Simulation summary

fluorinated α-Al$_{2}$O$_{3}$(0001), with 15.3 bridging F per nm², after replacing 1.5 O per nm² by 2 F each, A = 1.37 nm² per surface cell | r2SCAN+rVV10 (remark: a rebuilt layer, which a real surface needn't reach; from a provisional projection) | mean ICOHP prior to modification of the retained back-bonds to F and O neighbours, for surface Al later bound to 1 newly introduced F -4.78 eV | average ICOHP of intact back bonds to F and O after modification, for surface Al bonded to 1 added F -4.99 eV
fluorinated bixbyite In$_{2}$O$_{3}$(111), with 3.4 bridging F per nm², after replacing 0.6 O per nm² by 2 F each, A = 1.78 nm² per surface cell | r2SCAN+rVV10 (remark: from a provisional projection) | mean ICOHP prior to modification of the retained back-bonds to F and O neighbours, for surface In later bound to 1 newly introduced F -3.52 eV | average ICOHP of intact back bonds to F and O after modification, for surface In bonded to 1 added F -3.52 eV
a rearranged form of fluorinated wurtzite ZnO(10-10), with F, after replacing 3.0 O per nm² by 2 F each, 1.34 nm² cell | r2SCAN+rVV10 (remark: a rebuilt layer, which a real surface needn't reach; from a provisional projection) | mean ICOHP prior to modification of the retained back-bonds to F and O neighbours, for surface Zn later bound to 1 newly introduced F -1.71 eV | average ICOHP of intact back bonds to F and O after modification, for surface Zn bonded to 1 added F -1.80 eV
reconstructed fluorinated rutile TiO$_{2}$(110) surface with terminal and bridging F, after adsorption of 3.5 HF/nm², A = 1.15 nm² per surface cell | r2SCAN+rVV10 (remark: a rebuilt layer, which a real surface needn't reach; from a provisional projection; sensitive to the slab's thickness) | mean ICOHP prior to modification of the retained back-bonds to F and O neighbours, for surface Ti later bound to 1 newly introduced F -4.28 eV | average ICOHP of intact back bonds to F and O after modification, for surface Ti bonded to 1 added F -4.06 eV
rearranged form of fluorinated β-Ga2O3(010), with terminal F and bridging F, after replacing 2.2 O per nm² by 2 F each, A = 1.37 nm² per surface cell | r2SCAN+rVV10 (remark: a rebuilt layer, which a real surface needn't reach; from a provisional projection) | mean ICOHP prior to modification of the retained back-bonds to F and O neighbours, for surface Ga later bound to 1 newly introduced F -4.69 eV | average ICOHP of intact back bonds to F and O after modification, for surface Ga bonded to 1 added F -4.72 eV
structurally rearranged fluorine-bearing amorphous HfO$_{2}$ with 2.5 oxygen atoms per square nanometer each replaced by 2 F, A = 1.20 nm² per surface cell | r2SCAN+rVV10 (remark: a rebuilt layer, which a real surface needn't reach; from a provisional projection; one patch of a glass that a learned potential made; the slab may be too thin) | mean ICOHP prior to modification of the retained back-bonds to F and O neighbours, for surface Hf later bound to 2 newly introduced F -4.77 eV | average ICOHP of intact back bonds to F and O after modification, for surface Hf bonded to 2 added F -4.78 eV
fluorinated rutile SnO$_{2}$(110) (4.7 terminal F/nm², 4.7 bridging F/nm²) after replacement of 2.3 O/nm² with 2 F each, A = 1.29 nm² per surface cell | r2SCAN+rVV10 (remark: a rebuilt layer, which a real surface needn't reach; from a provisional projection; sensitive to the slab's thickness) | mean ICOHP prior to modification of the retained back-bonds to F and O neighbours, for surface Sn later bound to 1 newly introduced F -4.50 eV | average ICOHP of intact back bonds to F and O after modification, for surface Sn bonded to 1 added F -4.72 eV